Simulation summary

HoIrGe in Pnma
functional: r²SCAN
plasma energy ħω_p: 2.73 eV
Fermi velocity vF (rms): 4.15 ×10⁵ m/s
ρ0λ product: 29.1 ×10⁻¹⁶ Ω m²
ħω_p,min: 2.20 eV
ωp,max: 3.01 eV
product of bulk resistivity and mean free path (ρ0λ) along the optimal axis: 22.4 ×10⁻¹⁶ Ω m²

ScMgAu6 in C2/m
functional: r²SCAN
plasma energy ħω_p: 5.22 eV
Fermi velocity vF (rms): 7.02 ×10⁵ m/s
ρ0λ product: 13.4 ×10⁻¹⁶ Ω m²
ħω_p,min: 4.85 eV
ωp,max: 5.52 eV
product of bulk resistivity and mean free path (ρ0λ) along the optimal axis: 12.3 ×10⁻¹⁶ Ω m²

C8H15ClFNO4 in P-1
functional: r²SCAN+rVV10
energy above hull (E_hull): 192 meV atom⁻¹
cohesion energy: 4.35 eV atom⁻¹
mass density: 1.48 g/cm³

Rh3Ge2 in Cmcm
functional: r²SCAN
ε′(633 nm): 4.0
imaginary part of the dielectric constant at a wavelength of 633 nm: 22